Within hybrid DFT (HSE06), a Ca substitutional on Zn (Ca_Zn) in ZnInGaO4 (indium gallium zinc oxide) (R3m) (remark: this charge state isn't settled) is found to have a d_min(Ca–O), q = 0 of 2.16 angstrom and a calcium displacement from the lattice site in the 0 charge state of 0.02 angstrom.

Within DD-RSH-CAM, a Ca substitutional on Hf (Ca_Hf) in HfO2 (hafnium oxide) (Pca2_1) is found to have a d_min(Ca–O), q = 0 of 2.12 angstrom, a calcium displacement from the lattice site in the 0 charge state of 0.24 angstrom, a d_min(Ca–O), q = -2 of 2.18 angstrom and a calcium displacement from the lattice site in the -2 charge state of 0.06 angstrom.